Formula, Space group, Functional, Result
Ca₂Pt₅InAl₂, "P4/mbm, no. 127", DFT-r2SCAN, mean Bader charge (Ca) 1.41 e; mean Bader charge (Pt) -1.52 e; mean Bader charge (In) 0.75 e; mean Bader charge (Al) 2.02 e
K₂Te₄O₉, "P2₁/c, no. 14", DFT-r2SCAN, mean Bader charge (K) 0.88 e; mean Bader charge (Te) 2.36 e; mean Bader charge (O) -1.24 e
ordered WTe₀.₅Se₁.₅, "P-6m2, no. 187", r²SCAN+rVV10, mean Bader charge (W) 1.06 e; mean Bader charge (Te) -0.32 e; mean Bader charge (Se) -0.60 e
K₂Zn(H₂P₂O₇)₂·2H₂O, "P-1, no. 2", DFT-r2SCAN, mean Bader charge (K) 0.91 e; mean Bader charge (Zn) 1.47 e; mean Bader charge (H) 0.65 e; mean Bader charge (P) 3.87 e; mean Bader charge (O) -1.50 e
LaMg₃Ag₂, "C2/m, no. 12", DFT-r2SCAN, mean Bader charge (La) 1.46 e; mean Bader charge (Mg) 1.19 e; mean Bader charge (Ag) -2.52 e
Y₈RuAu₂, "C2/m, no. 12", DFT-r2SCAN, mean Bader charge (Y) 1.22 e; mean Bader charge (Ru) -3.66 e; mean Bader charge (Au) -3.05 e
Zr₁₁Co₄Cu₉, "Cmmm, no. 65", DFT-r2SCAN, mean Bader charge (Zr) 1.31 e; mean Bader charge (Co) -1.33 e; mean Bader charge (Cu) -1.01 e
Mg₆AgSn, "P-6m2, no. 187", DFT-r2SCAN, mean Bader charge (Mg) 1.25 e; mean Bader charge (Ag) -3.90 e; mean Bader charge (Sn) -3.47 e
Ba2GaUO6, Fm-3m, r²SCAN+U, mean Bader charge (Ba) 1.58 e; mean Bader charge (Ga) 1.99 e; mean Bader charge (U) 2.73 e; mean Bader charge (O) -1.31 e
Ba6As3N, R-3, r²SCAN+rVV10, mean Bader charge (Ba) 1.26 e; mean Bader charge (As) -1.90 e; mean Bader charge (N) -1.88 e
LiTiNiAl, "F-43m, no. 216", DFT-r2SCAN, mean Bader charge (Li) 0.81 e; mean Bader charge (Ti) 1.21 e; mean Bader charge (Ni) -2.84 e; mean Bader charge (Al) 0.82 e
C₆H₇BrN₂O₃Pb, "P2₁/c, no. 14", r²SCAN+rVV10, mean Bader charge (Pb) 1.41 e; mean Bader charge (C) 0.66 e; mean Bader charge (O) -1.26 e; mean Bader charge (N) -1.31 e; mean Bader charge (H) 0.24 e; mean Bader charge (Br) -0.67 e
Pt₂B, "P2₁/c, no. 14", DFT-r2SCAN, mean Bader charge (Pt) -0.21 e; mean Bader charge (B) 0.42 e
Sc₅Ni₂PtIn₂, "P4/mbm, no. 127", DFT-r2SCAN, mean Bader charge (Sc) 1.47 e; mean Bader charge (Ni) -1.66 e; mean Bader charge (Pt) -2.33 e; mean Bader charge (In) -0.84 e
LaCeAg₂O₂Se₂, "P4mm, no. 99", DFT-r2SCAN, mean Bader charge (Ag) 0.25 e; mean Bader charge (La) 2.05 e; mean Bader charge (Ce) 2.03 e; mean Bader charge (O) -1.34 e; mean Bader charge (Se) -0.96 e
Sc₆As₃TeS₂, "C2/m, no. 12", DFT-r2SCAN, mean Bader charge (Sc) 1.64 e; mean Bader charge (As) -1.81 e; mean Bader charge (Te) -1.32 e; mean Bader charge (S) -1.55 e